compound  case  method  P_s = ΔP/2 along the c axis [μC/cm²]
wurtzite BeO doped with 25% Mg on the cation sites  stress-free, one Be36Mg12O48 SQS, homogeneous ferroelectric reversal along the path through the layered-hexagonal nonpolar reference  DFT-LDA  107.2